DFT (PBEsol) gives PbZrO₂Se (No. 123) a calculated band gap of 0.85 eV.
DFT (PBEsol) gives TiSO5 (Pnma) (+0.8% biaxial strain in the (001) plane) (remark: doubtful) a hole mass (harmonic mean over directions) of 1.614 m_e.
DFT (PBE) gives InAuP2 (P-4m2) (remark: without LO-TO splitting) a highest zone-center phonon of 332 cm⁻¹.
PBE+D3(BJ) gives AlBNAs (No. 187) (uniaxial strain ∥ [11-20]: -1%) an energy relative to the unstrained cell of 1.774 meV/atom and a uniaxial stress, positive in tension of -3.635 GPa.
TPSS predicts that PtNi3GeSi (P3m1) has a formation energy of -0.40 eV per atom.
DFT (PBE) predicts that Sn₃SiC₄ (No. 215) (biaxial ε∥ = -0.5%, (001) plane) has a calculated band gap of 1.66 eV.
DFT (r2SCAN) gives a freestanding sheet of B₂PN (under an in-plane biaxial strain of +3%) (remark: without LO-TO splitting) a highest zone-center phonon of 1126 cm⁻¹.
PBE+D3(BJ) gives PbCd₄Se₅ (No. 44) (remark: doubtful: it includes the strain energy of another functional's geometry) a formation energy of -0.48 eV per atom.
rev-vdW-DF2 gives InB₅N₆ (No. 189) (under 6 GPa pressure) a calculated band gap of 1.63 eV.
DFT (r2SCAN) gives CaSrHf2O6 (Pmm2) (remark: doubtful) a hole mass (harmonic mean over directions) of 1.900 m_e.
DFT (PBEsol) predicts that InGa₅N₆ (No. 8) (uniaxial strain ∥ [001]: +2%) has a calculated band gap of 1.05 eV.
DFT (PBEsol) predicts that PdNi₃Ge₂Si₂ (No. 6) (under 2.5 GPa pressure) has a volume of 13.0 Å³ per atom.